Calculated properties

We ran r2SCAN on r2SCAN+rVV10 geometries on a Si atom (in C5H16NSi2; bonded to N and 3 C) of reacted SiMe3(NHSiMe3) (split into C5H16NSi2 (on Pt) and CH3 (on Pt)) on bare Pt(111) (coverage 0.94 per nm²) (remark: other products may be lower) and found that its Bader charge of Si (ground state) is 2.85 e, its Bader charge of Si (with the core hole, counting its charge) is 2.11 e and its adsorbate's gain of Bader electrons with the core hole (which overstates the charge transfer) is 0.52.
We ran RPBE on r2SCAN geometries on Ga impurity in RhSi [Pnma] (rich limits set by the pure elements or spontaneous vacancies, ignoring other compounds) (remark: not checked against measurements) and found that its equilibrium activation energy of diffusion as an interstitial, from its most stable site (Rh-rich) is 3.81 eV and its equilibrium activation energy of diffusion as an interstitial, from its most stable site (Si-rich) is 2.23 eV.
We ran LAK on r2SCAN geometries on an O atom (bonded to 4 In; 3.59 Å from the defect) at an O vacancy (charge +2; the missing O was bonded to 2 In and 1 Ga; nearest metals Ga at 1.3 Å, In at 2.4 Å, In at 2.5 Å, Zn at 2.9 Å and In at 3.3 Å) in amorphous In-Ga-Zn-O (In:Ga:Zn = 10:1:1) (remark: such values missed their lab check; a learned potential made the glass; includes a lasting rearrangement of the glass; the sign means little, as η is near 1) and found that its quadrupole coupling C_Q of ¹⁷O is -0.97 MHz.
When aqueous-phase scission of the silicon–oxygen bond in SiF₃-OSi(OH)₃ (a molecular model for SiO₂) by the OH⁻ ion (6 further explicit waters, etchant at 1 mol/L, associative path) is calculated with ωB97M-V/SMD//B3LYP-D4 (remark: this method missed its lab check; in ωB97M-V/SMD it lies below a neighboring minimum, so is no barrier from that side), the Gibbs energy of the fourth transition state relative to the separated reactants (2 H transfers, 25 °C) is -38.4 kJ/mol and the Gibbs energy of the fifth transition state relative to the separated reactants (H transfer, 25 °C) is -39.7 kJ/mol.